Computed values

Mn₂HgSeTe₂ [Cm] was studied in hybrid DFT (HSE06) (remark: not the ground state), where its mean distance from the Mn site to its 4 nearest neighbours equals 2.703 Å. Within DFT (r2SCAN), MnCu₂SnTe₃Se [Cm] is found to have a mean distance from the Mn site to its 4 nearest neighbours of 2.688 Å.